Simulation summary

[r2SCAN meta-GGA] PbSrTeO₆ (space group #149), on the lattice of SrSnTeO6: bulk modulus = 114 GPa
[AM05] CrCs₂ClBr₅ (space group #107), spins alternating (001) planes: density of states within about 0.4 eV of the Fermi level = 0.928 states/eV per atom, largest spin moment on one atom = 2.266 μB
[r2SCAN meta-GGA] manganous carbonate (MnCO₃) (space group #13), spins parallel: largest spin moment on one atom = 4.576 μB; vs measured: MnCO3 (calcite, R-3c): ordered moment 5 μB (for Mn)
[GAM] PInO₃ (space group #62): volume = 13.0 Å³/atom
[rev-vdW-DF2] In₂TeSe (space group #156): volume = 32.9 Å³/atom
[DFT (PBEsol)] Mn₂CeBaO₆ (space group #123): formation energy = -2.54 eV/atom
[DFT (PBEsol)] Ba2CaNbS6 (space group C2/m): volume = 24.7 Å³/atom
[r2SCAN+SOC] Tl2WBr6 (space group Fm-3m), -1% biaxial strain in the (111) plane: volume = 30.4 Å³/atom
[rigid-ion Morse (force field)] Zr₃Sr₄O₁₀ (space group #139), -1% uniaxial strain along [110]: volume = 14.9 Å³/atom
[DFT (PBEsol)] Ti₂SiWC₄ (space group #156): lowest optical phonon at the zone centre (negative if imaginary) = 65.68 cm⁻¹
[r2SCAN meta-GGA] NaAgGaAlO4 (space group I-4), I-4 order with 33% unlike pairs: formation energy = -2.11 eV/atom
[HSE06 hybrid DFT] MgMn2B2 (space group I4/mmm) (remark: doubtful: it relaxed to a cell whose proportions differ from the given one's by over 8%): lowest optical phonon at the zone centre (negative if imaginary) = 119.8 cm⁻¹
[r2SCAN meta-GGA] copper(II) titanate (CuTiO₃) (space group #62): onset of strong absorption (10 per μm) = 1.591 eV, reflectance at 589 nm = 22.26 %, refractive index at 589 nm = 2.711, extinction coefficient at 589 nm = 0.420, refractive index at 193 nm = 2.031, extinction coefficient at 193 nm = 1.232
[HSE06 hybrid DFT] AuTa (space group #123): bulk modulus = 210 GPa
[HSE06 hybrid DFT] carborundum (SiC) (space group #156), -2% uniaxial strain along [1-100]: onset of strong absorption (10 per μm) = 5.708 eV, reflectance at 589 nm = 18.36 %, refractive index at 589 nm = 2.499, extinction coefficient at 589 nm = 0.000, refractive index at 193 nm = 3.586, extinction coefficient at 193 nm = 0.517; vs measured: unstrained SiC (trigonal): refractive index 2.654 (293 K)
[MACE-MPA-0 (machine-learned potential)] Pb₂Pd₂LaCa (space group #164): bulk modulus = 53 GPa
[optB86b-vdW] Ni₇CuAg₂Ca₂ (space group #6): calculated band gap = 0.00 eV
[r2SCAN meta-GGA] NaK₂P (space group #194) (remark: without LO-TO splitting): highest zone-center phonon frequency = 190 cm-1
[PET-OMat-S (machine-learned potential)] LaAu2PdGa2 (space group P-3m1): elastic constant C44 = 22.18 GPa, Poisson's ratio (Hill average) = 0.389, longitudinal speed of sound in a polycrystal = 3.314 km/s, transverse speed of sound in a polycrystal = 1.411 km/s, elastic Debye temperature = 174.3 K
[HSE06 hybrid DFT] 9R-zinc monosulfide: elastic Debye temperature = 356.6 K; vs measured: ZnS (sphalerite, F-43m): Debye temperature 341 K (0 K)
[DFT (PBEsol)] Nb3Co (space group P4/mmm), on the lattice of Nb3Ru: density of states within about 0.2 eV of the Fermi level = 0.846 states/eV per atom, mean Fermi velocity = 4.003 10⁵ m/s, spin polarisation near the Fermi level = 16.96 %, largest spin moment on one atom = 1.042 μB
[MACE-MPA-0 (machine-learned potential)] LuCuO2 (space group P63/mmc): bulk modulus = 127 GPa
[SCAN+rVV10] HSbS₂ (space group #12): formation energy = -0.26 eV/atom
[HSE06 hybrid DFT] ZnPd₂Fe (space group #139), spins up-up-down-down: density of states within about 0.4 eV of the Fermi level = 0.239 states/eV per atom, largest spin moment on one atom = 3.489 μB
[r2SCAN meta-GGA] GaPdTa₆ (space group #200): formation energy = -0.13 eV/atom
[DFT (PBEsol)] LiVOsSn (space group F-43m), on the lattice of LiNbOsSn: bulk modulus = 128 GPa
[r2SCAN+D3(BJ)] Rb2SrCaAsP (space group Pm), +3% uniaxial strain along [100], other dimensions held: hole mass (harmonic mean over directions) = 1.234 m_e
[r2SCAN meta-GGA] Sn₂InAg₈ (space group #12): bulk modulus = 84 GPa
[DFT (PBEsol)] YV2Ru3 (space group P4/mmm), at 3 GPa: volume = 14.9 Å³/atom
[PET-OMat-S (machine-learned potential)] Al₂CuRu (space group #123): bulk modulus = 154 GPa
[HSE06 hybrid DFT] SrBaNa₂B₂O₆ (space group #8), +2% biaxial strain in the (100) plane, other dimensions held: calculated smallest direct gap = 5.256 eV, energy relative to the unstrained cell = 4.905 meV/atom, mean in-plane stress, positive in tension = 3.078 GPa
[DFT (PBEsol)] Cd₂Ba₃P₄ (space group #12): volume = 25.1 Å³/atom